[PBEsol] AuRbCs4O2Se (P4/mmm, no. 123) (remark: doubtful): hole mass (harmonic mean over directions) = 1.580 m_e
[r²SCAN] InSnCu2 (P-6m2): volume = 18 Å³/atom
[PET-OMat-S (machine-learned potential)] Zr2TiRh3 (Immm): energy of formation = -0.8 eV/atom
[GAM] Ga7Cd (Fm-3m, no. 225): lowest optical phonon at the zone centre (negative if imaginary) = 61.51 cm⁻¹
[EAM (force field)] AgZrMg (P4/nmm, no. 129) (remark: doubtful: it relaxed to a cell whose proportions differ from the given one's by over 8%): lowest optical phonon at the zone centre (negative if imaginary) = 81.23 cm⁻¹
[r²SCAN] Hf3Au5 (P4/mmm): reflectance at 589 nm = 46.89 %, refractive index at 589 nm = 3.366, extinction coefficient at 589 nm = 2.507, refractive index at 193 nm = 1.827, extinction coefficient at 193 nm = 2.535
[r²SCAN] NiPd3Fe3Mn (Pmm2, no. 25), +2.4% biaxial strain in the (001) plane: longest distance from Ni to its first shell of neighbours = 2.789 Å, strain normal to the (001) plane = -1.621 %
[r²SCAN] ZnNbF6 (Fm-3m), -0.5% biaxial strain in the (001) plane: energy relative to the unstrained cell = 0.749 meV/atom, mean in-plane stress, positive in tension = -1.157 GPa